Simulation summary

| Compound | Symmetry | System | Method | Remark | Formation energy [eV] |
|---|---|---|---|---|---|
| FePtPd₃Ni₃ | P-4m2, No. 115 | neutral Ni on the Pt site, 32-atom supercell, elemental reference states | MACE-MPA-0 (machine-learned potential) | - | 0.32 |
| Fe₆GaGe | P-6m2, No. 187 | neutral N in an interstitial position, 24-atom supercell, elemental reference states | DFT-HSE06 | doubtful: it includes the strain energy of another functional's geometry | 0.66 |
| ordered Mg₂In₂.₅Ga₀.₅ | P-1, No. 2 | neutral In on the Mg site (next to 1 Ga, 8 In and 3 Mg), 30-atom supercell, elemental reference states | SevenNet-l3i5 (machine-learned potential) | - | 0.28 |
| ordered CdSe₀.₂Te₀.₈ | I-4m2, No. 119 | neutral Cd self-interstitial, 30-atom supercell, elemental reference states | DFT-HSE06 | doubtful: it includes the strain energy of another functional's geometry | 2.17 |
| Mg3Cd2Zn3S8 | Pm | neutral Zn vacancy (site 2 of 3), 32-atom cell, from the pure elements | DFT-HSE06 | doubtful: it includes the strain energy of another functional's geometry | 3.80 |
| Cs₂CoS₂F | P-3m1, No. 164 | neutral Co on the S site, 24-atom supercell, elemental reference states | r2SCAN+rVV10 | doubtful: it includes the strain energy of another functional's geometry | 2.74 |
| Cu3BiO4 | Pm-3n | neutral Bi vacancy, 32-atom cell, from the pure elements | r2SCAN+SOC | doubtful: it includes the strain energy of another functional's geometry | 1.64 |
| Zr₂CoNi₉ | P4/mmm, No. 123 | neutral missing Zr atom, 48-atom supercell, elemental reference states | DFT-PBEsol | - | 3.71 |
| Cd₇HgS₇Se | R3m, No. 160 | neutral Se on the S site (site 3 of 7), 48-atom supercell, elemental reference states | DFT-PBEsol | - | 0.17 |
| In₇P₂Sb₅ | Cm, No. 8 | neutral missing P atom (site 2 of 2), 42-atom supercell, elemental reference states | DFT-r2SCAN | - | 2.23 |
| ordered Hf₀.₅Zr₁.₅N | Cmmm, No. 65 | neutral missing N atom (site 3 of 3), 24-atom supercell, elemental reference states | BEEF-vdW | doubtful: it includes the strain energy of another functional's geometry | 3.88 |
| Hg3Zn5Te8 | Cm | neutral Zn vacancy (site 1 of 4), 32-atom cell, from the pure elements | DFT-r2SCAN | - | 2.31 |
| Zr₄CoNi | I422, No. 97 | neutral missing Zr atom, 24-atom supercell, elemental reference states | DFT-r2SCAN | - | 2.58 |
| LaAuN | P4/nmm, No. 129 | neutral missing Au atom, 24-atom supercell, elemental reference states | DFT (LDA) | doubtful: it includes the strain energy of another functional's geometry | 0.85 |
| Sc₅SbBi₄ | Immm, No. 71 | neutral Bi self-interstitial, 30-atom supercell, elemental reference states | DFT-HSE06 | doubtful: it includes the strain energy of another functional's geometry | 3.81 |
| KAlSiO₄ | I-4, No. 82 | neutral Si self-interstitial, 28-atom supercell, elemental reference states | PET-OMat-S+D3(BJ) (machine-learned potential) | - | 4.45 |